Computed values

Compound & Theory & Remark & Segregation energy referenced to the identical defect in bulk RuAl (negative values favor segregation) [eV] \\
\hline
grain-boundary diffusion of interstitial B along the Σ3 (111)[11̄0] STGB of CsCl-type RuAl & DFT (PBEsol) & not checked against measurements; some host atoms leave their sites in the lowest form & -0.25 \\